Calculated properties

formula; symmetry; theory; energy separation between spin-up and spin-down conduction band minima from one-shot GW on HSE06 with spin-orbit interaction [eV]; HSE06+G0W0 band gap with spin-orbit coupling [eV]; HSE06+G0W0+SOC energy of the lowest empty d level relative to the conduction band minimum [eV]
CuMnVO4; Cmcm, #63; spin-polarised G0W0@HSE06 (with r2SCAN+U's spin-orbit coupling added); 0.00; 2.46; 0.00
Rb2NiO2; I4/mmm, #139; spin-polarised G0W0@HSE06 (with r2SCAN+U's spin-orbit coupling added); 0.00; 5.70; 0.00
CuV2O6; P-1; spin-polarised G0W0@HSE06 (with r2SCAN+U's spin-orbit coupling added); 0.38; 4.05; 0.00
tenorite (cupric oxide); -; spin-polarised G0W0@HSE06 (with PBEsol+U's spin-orbit coupling added); 0.00; 3.29; 0.00
Ba2CuF6; Cmce; spin-polarised G0W0@HSE06 (with r2SCAN+U's spin-orbit coupling added); 1.69; 6.82; 0.00